* YThW2N6 [Imm2]: PBE net magnetization 0.00 μB/atom